DFT results

| formula | space group | method | remark | low-frequency dielectric constant |
|---|---|---|---|---|
| In₃Al₃P₄As₂ | P3m1 | GGA-PBEsol | doubtful | 13 |
| Nb₂HfO₇ | Pa3̄ | r²SCAN | - | 10 |